First-principles data

With r²SCAN, we obtain for cubic ZrCu4Al (F-43m) an a of 6.914 Å.
With r²SCAN, we obtain for Na replacing In (NaIn) in CuAu-ordered copper indium sulfide (on 1 of 8 sublattice sites) an a of 3.941 Å, a c of 5.498 Å, an average distance from the dopant site to its 4 nearest neighbors of 2.622 Å and a volumetric strain based on volume per atom of 0.621 %.
Calculations on cubic MnNi2Zn (Fm-3m) with r²SCAN yield an a of 5.751 Å.
With r²SCAN, we obtain for Se substituting for S in CuBS2 (I-42d) (1 in 16) an a of 5.008 Å, a c of 9.075 Å, an average distance from the dopant site to its 2 nearest neighbors of 2.068 Å and a volumetric strain based on volume per atom of 1.181 %.
With r²SCAN, we obtain for trigonal Ba6PtSb2 (P31m) an a of 9.150 Å and a c of 4.957 Å.
Calculations on N replacing O (NO) (site 1 of 4) in trigonal Cu4Ga3AlO8 (P-3m1) (12.5% N doping) with r²SCAN yield an a of 2.940 Å, a c of 22.85 Å, an average distance from the dopant site to its 4 nearest neighbors of 1.950 Å and a volumetric strain based on volume per atom of 0.479 %.
With PBEsol, we obtain for Cu replacing Ni (CuNi) in tetragonal MnPdNiAu (I-4m2) (on 1 of 8 sublattice sites) an a of 3.846 Å, a c of 7.475 Å, an average distance from the dopant site to its 12 nearest neighbors of 2.708 Å and a volumetric strain based on volume per atom of 0.290 %.
With r²SCAN, we obtain for Pt5Ag3 (Cm) an a of 5.660 Å, a lattice parameter b of 16.12 Å and a c of 2.782 Å.
Calculations on trigonal KFeMo2O8 (P-3m1) with HSE06 yield an a of 5.686 Å, a c of 7.267 Å, a density ρ of 3.385 g cm⁻³, a mean nearest-neighbour distance of 1.862 Å and a min. internuclear distance of 1.705 Å. As measured, KFeMo2O8 (P-3c1) has a density of 3.36 g/cm³ (directly measured density).
Calculations on Pb2GeBr6 (P-31m) with r2SCAN+rVV10 yield an a of 7.370 Å, a c of 6.366 Å, a density ρ of 5.359 g cm⁻³, a mean nearest-neighbour distance of 2.878 Å and an average layer-to-layer distance of 6.366 Å.
With PBEsol, we obtain for Cu substituting for Zn in Hf2Co2Pt2ZnAl (P-4m2) (1 in 4) an a of 4.377 Å, a c of 6.165 Å, an average distance from the dopant site to its 8 nearest neighbors of 2.698 Å and a volumetric strain based on volume per atom of -0.348 %.
With r²SCAN, we obtain for B replacing C (BC) in rhombohedral Sc5C (R-3m) (on 1 of 4 sublattice sites) an a of 3.343 Å, a c of 40.85 Å, an average distance from the dopant site to its 6 nearest neighbors of 2.333 Å and a volumetric strain based on volume per atom of 1.788 %.
Calculations on Ga replacing Si (GaSi) in tetragonal tristrontium silicate (Sr3SiO5) (P4/ncc) (on 1 of 4 sublattice sites) with r²SCAN yield an a of 6.912 Å, a c of 10.95 Å, an average distance from the dopant site to its 4 nearest neighbors of 1.832 Å and a volumetric strain based on volume per atom of 0.163 %.
With PBEsol, we obtain for Lu replacing In (LuIn) in blue gold (AuIn2) (on 1 of 16 sublattice sites) an a of 6.546 Å, an average distance from the dopant site to its 4 nearest neighbors of 2.825 Å and a volumetric strain based on volume per atom of 0.357 %.
With r²SCAN, we obtain for Rh replacing Ir (RhIr) (next to 10 Ir and 2 Ti) in cubic TiIr7 (Fm-3m) (on 1 of 28 sublattice sites) an a of 7.691 Å, an average distance from the dopant site to its 12 nearest neighbors of 2.720 Å and a volumetric strain based on volume per atom of -0.113 %.
With r²SCAN, we obtain for Ga replacing Ti (GaTi) in orthorhombic TiWO5 (Pmm2) (25% Ga doping) an a of 3.755 Å, a lattice parameter b of 12.80 Å, a c of 3.757 Å, an average distance from the dopant site to its 2 nearest neighbors of 1.865 Å and a volumetric strain based on volume per atom of -1.569 %.